Within SevenNet-0 (machine-learned potential), Sb substituting for P in MgPt5P in P4/mmm (1 in 4) is found to have a ΔE_sub of 1.39 eV.
Cr_{Mo} in sodium hexachloromolybdate(III) in P-31c, trigonal (site fraction 1/4) was studied in r2SCAN+rVV10, where its ΔE_sub equals -1.26 eV.